DFT results

formula; system; method; remark; thermodynamic threshold (T = 0 K) [eV]
gas-phase EI fragmentation SiFCl₂ + e⁻ → [SiFCl]⁺ + Cl + 2e⁻; -; r2SCAN-D4//ωB97X-D3(BJ); not checked against measurements; 12.89
gas-phase dissociative electron attachment e⁻ + GeH2(iBu) → GeH2⁻ + iBu; -; PBE0-D3(BJ)//ωB97X-D3(BJ); not checked against measurements; 0.95
gas-phase dissociative ionization e⁻ + SiCpMe → SiCp + CH3⁺ + 2 e⁻; -; B2GP-PLYP-D3(BJ)//ωB97X-D3(BJ); not checked against measurements; 12.68
dissociation of an isolated SnOI₂ molecule into SnI₂ and O⁻ upon capture of a free electron; -; CCSD(T)//ωB97X-D3(BJ); not checked against measurements; 1.28
gas-phase ion-pair formation e⁻ + MoCl4(NCMe) → MoCl4⁻ + MeCN⁺ + e⁻; NCMe: acetonitrile; r2SCAN-D4//ωB97X-D3(BJ); not checked against measurements; 9.97
the gas-phase dissociative ionization e⁻ + Al(CF3)Cl → Al(CF3) + Cl⁺ + 2 e⁻; -; B2GP-PLYP-D3(BJ)//ωB97X-D3(BJ); not checked against measurements; 16.28
gas-phase dissociative ionization e⁻ + GeH3(NEtMe) → GeH3⁺ + NEtMe + 2 e⁻; -; CCSD(T)//ωB97X-D3(BJ); not checked against measurements; 11.03
the gas-phase dissociative ionization e⁻ + ScCl2(OiPr) → ScCl(OiPr)⁺ + Cl + 2 e⁻; -; ωB97M-V//ωB97X-D3(BJ); not checked against measurements; 11.48
dissociation of an isolated NHCl₂ molecule into NHCl and Cl⁻ upon capture of a free electron; -; r2SCAN-D4//ωB97X-D3(BJ); not checked against measurements; -1.70
gas-phase dissociative electron attachment e⁻ + W(NtBu) → W⁻ + NtBu; -; r2SCAN-D4//ωB97X-D3(BJ); not checked against measurements; 4.19
dissociation of an isolated InH(OH) molecule into In(OH) and H⁻ upon capture of a free electron; -; r2SCAN-D4//ωB97X-D3(BJ); not checked against measurements; 0.34
the gas-phase dissociative ionization e⁻ + RuOCl3 → RuOCl2⁺ + Cl + 2 e⁻; -; B2GP-PLYP-D3(BJ)//ωB97X-D3(BJ); "not checked against measurements; spin-contaminated"; 12.27
the gas-phase dissociative ionization e⁻ + MoS → Mo + S⁺ + 2 e⁻; -; PBE0-D3(BJ)//ωB97X-D3(BJ); not checked against measurements; 14.08
NH₂⁻ + Ir(NH₂)₂ fragmentation channel in DEA to gaseous Ir(NH₂)₃; -; CCSD(T)//ωB97X-D3(BJ); "not checked against measurements; includes a large, rough spin-orbit shift"; 2.63
the gas-phase dissociative ionization e⁻ + n-Si4H10 → SiH3SiH2SiH2⁺ + SiH3 + 2 e⁻; parent molecule: tetrasilane; PBE0-D3(BJ)//ωB97X-D3(BJ); not checked against measurements; 9.97
gas-phase electron-impact dissociative ionization OsO₂F₂ + e⁻ → O⁺ + OsOF₂ + 2e⁻; -; CCSD(T)//ωB97X-D3(BJ); "not checked against measurements; some of this molecule's thresholds have a large triples correction"; 18.18
the gas-phase dissociative electron attachment e⁻ + HfCp2(OMe) → HfCp2⁻ + OCH3; -; B2GP-PLYP-D3(BJ)//ωB97X-D3(BJ); not checked against measurements; 4.95
gas-phase ion-pair formation e⁻ + ZrCpMe2 → ZrCpMe⁺ + CH3⁻ + e⁻; -; B2GP-PLYP-D3(BJ)//ωB97X-D3(BJ); not checked against measurements; 8.77
dissociation of an isolated MoF₄ molecule into MoF₃ and F⁻ upon capture of a free electron; -; ωB97M-V//ωB97X-D3(BJ); not checked against measurements; 1.15
the gas-phase dissociative ionization e⁻ + NH2 → NH⁺ + H + 2 e⁻; -; ωB97M-V//ωB97X-D3(BJ); "not checked against measurements; a ground state's spin is unsure"; 17.40
the gas-phase ion-pair formation e⁻ + CoMe(CO) → Co(CO)⁺ + CH3⁻ + e⁻; -; ωB97M-V//ωB97X-D3(BJ); not checked against measurements; 9.37
electron-impact cracking of CHF=CH gas to C₂HF⁺ + H + 2e⁻; parent molecule: 2-fluorovinyl radical; B2GP-PLYP-D3(BJ)//ωB97X-D3(BJ); not checked against measurements; 13.08
electron-induced heterolysis (CF₃)₂CHOH → CF₃CHOH⁺ + CF₃⁻ in the gas phase; parent molecule: hexafluoroisopropanol; ωB97M-V//ωB97X-D3(BJ); not checked against measurements; 10.17
gas-phase dissociative ionization e⁻ + Zr(OMe)4(CO) → Zr(OMe)4⁺ + CO + 2 e⁻; -; ωB97M-V//ωB97X-D3(BJ); not checked against measurements; 9.09
EI fragmentation SeCl(NCO) + e⁻ → [NCO]⁺ + SeCl + 2e⁻ (gas phase); -; CCSD(T)//ωB97X-D3(BJ); not checked against measurements; 14.17
OH⁻ + CuF fragmentation channel in DEA to gaseous CuF(OH); -; ωB97M-V//ωB97X-D3(BJ); "not checked against measurements; the double hybrid and the other functionals disagree"; 1.09
gas-phase dissociative ionization e⁻ + HfCl(NMe2)2 → HfCl(NMe2) + NMe2⁺ + 2 e⁻; -; ωB97M-V//ωB97X-D3(BJ); "not checked against measurements; the spin-orbit correction may lower a closed shell slightly too much; a ground state's spin is unsure; the ion is taken intact, though it has a lower isomer"; 12.61
gas-phase ion-pair formation e⁻ + disilazane → NSi2H6⁺ (rearranged) + H⁻ + e⁻; -; ωB97M-V//ωB97X-D3(BJ); not checked against measurements; 9.63
dissociative electron attachment to gas-phase InH₃(NH₃) producing InH₃⁻ and NH₃; -; CCSD(T)//ωB97X-D3(BJ); not checked against measurements; 0.17
gas-phase dissociative ionization e⁻ + MoMeF5 → MoMeF4 + F⁺ + 2 e⁻; -; B2GP-PLYP-D3(BJ)//ωB97X-D3(BJ); not checked against measurements; 20.59
gas-phase dissociative ionization e⁻ + BCl3(OMe2) → BCl3 + Me2O⁺ + 2 e⁻; -; ωB97M-V//ωB97X-D3(BJ); not checked against measurements; 10.28
gas-phase EI fragmentation SnFI₃ + e⁻ → [SnI₃]⁺ + F + 2e⁻; -; B2GP-PLYP-D3(BJ)//ωB97X-D3(BJ); not checked against measurements; 12.02